We ran HSE06 on the (310) surface plane of Bi₁₂SnO₂₀ (I23) (terminated by Bi (out of Bi₂O₄), with a half layer of O, O, 2 O, a half layer of O, BiO₄ (out of Bi₂O₄) and Bi₂O beneath, from the bulk band edges) and found that its electron affinity χ is 2.26 eV. We ran r2SCAN+rVV10 on the (001) surface plane of ZnAs₂O₄ (P2₁/c) (O-terminated, with As₂O beneath, from the bulk band edges) and found that its electron affinity χ is 2.21 eV. When the (010) surface plane of ZnBeSe₂ (Pna2₁) (Se-terminated, with ZnBe, pattern: 1 of 2 that end so beneath, from the bulk band edges) is calculated with HSE06, the electron affinity χ is 2.66 eV. We ran HSE06 on the (100) surface plane of KNa₂P₃O₉ (P1̄) (O-terminated, with KO₂ beneath, from the bulk band edges) and found that its electron affinity χ is 0.81 eV. When the (100) surface plane of Ba₂YInSe₅ (Cmc2₁) (terminated by a half layer of Ba₂YInSe₅, with Ba₂YInSe₅ beneath, from the bulk band edges) is calculated with HSE06, the electron affinity χ is 3.25 eV. When the (0001) surface of BiScTeO6 (P-31c) (ending in half a plane of Bi over 3 O, from the bulk band edges) is calculated with r²SCAN, the electron affinity χ is 2.93 eV. We ran HSE06 on the (001) surface plane of MnVF₅ (C2/c) (terminated by a half layer of MnF, with F beneath, from the bulk band edges) and found that its electron affinity χ is 3.94 eV. We ran HSE06 on the (101̄1) surface plane of Ba₃Lu₄O₉ (R3) (terminated by 2 O, with Ba beneath, from the bulk band edges) and found that its electron affinity χ is 1.40 eV. We ran HSE06 on the (100) surface plane of ordered ZnTe₀.₁₂₅Se₀.₈₇₅ (F4̄3m) (terminated by a half layer of Zn, with TeSe₃ beneath, from the bulk band edges) and found that its electron affinity χ is 3.58 eV. When the (011̄) surface plane of triclinic KGdMo₂O₈ (O-terminated, with 2 O beneath, from the bulk band edges) is calculated with HSE06, the electron affinity χ is 3.62 eV. We ran r2SCAN+U+rVV10 on the (001) surface plane of C₈H₁₆CoO₁₂ (P1̄) (H-terminated, with H and O beneath, from the bulk band edges) and found that its electron affinity χ is 2.57 eV. We ran HSE06 on the (101) surface plane of CuMg₂AlSe₄ (I4̄2m) (terminated by a half layer of Cu, with Se beneath, from the bulk band edges) and found that its electron affinity χ is 3.40 eV. We ran r²SCAN on the (001) surface plane of orthorhombic LiTiO(PO₄) (terminated by a half layer of O, with Ti, O, P, O, Li₂O₂, O, P, O, Ti and 4 O beneath, from the bulk band edges) and found that its electron affinity χ is 3.22 eV. We ran r2SCAN+rVV10 on the (10-1) surface of C8H11NO7 (P-1) (ending in H over H2O, from the bulk band edges) and found that its electron affinity χ is 3.40 eV. We ran HSE06 on the (110) surface plane of ZnTa₂O₆ (Imm2) (terminated by a half layer of O, with O and Ta beneath, from the bulk band edges) and found that its electron affinity χ is 3.89 eV. When the (110) surface plane of PdTe₂O₅ (C2/c) (terminated by Te (out of TeO₂), with O, 2 O (out of TeO₂) and Te beneath, from the bulk band edges) is calculated with HSE06, the electron affinity χ is 2.90 eV.